Calculated properties

When monoclinic Pb$_3$BeSSe$_3$ (Cm) is calculated with GGA-PBEsol, the softest optical mode frequency at q = 0 (negative if unstable) is 36.91 cm^-1.
We ran MACE-MPA-0 (machine-learned potential) on tetragonal AuGaGeSe$_4$ (I-4) and found that its formation energy from the elements is -0.33 eV atom⁻¹.
We ran SevenNet-l3i5 (machine-learned potential) on PbSnSTe (R3m) (remark: without LO-TO splitting) and found that its highest optical phonon frequency at Γ is 212 cm^-1.
We ran HSE on tetragonal ordered Rb$_{1.5}$Na$_{0.5}$S (P-4m2) (at the lattice parameters of Cs$_3$NaS$_2$) and found that its computed minimum direct band gap is 2.601 eV.